According to HSE06, orthorhombic SrSnSeS (Pmm2, No. 25) has a theoretical electronic band gap of 0.6 eV.

At the r2SCAN+rVV10 level, monoclinic K3AsBr6 (P2_1/c, No. 14) shows a mean K Bader volume of 21.8 Å³, a mean As Bader volume of 15.8 Å³ and a mean Br Bader volume of 41.3 Å³.

According to r2SCAN, monoclinic Ag6TeS2 (C2/c, No. 15) has an average partial charge on silver by Bader partitioning of 0.29 e, an average partial charge on tellurium by Bader partitioning of -0.28 e and an average partial charge on sulfur by Bader partitioning of -0.72 e.

According to r2SCAN, B2 DyCd has an elastic stiffness C11 of 83.3 GPa, an elastic stiffness C12 of 53.0 GPa and an elastic stiffness C44 of 45.6 GPa.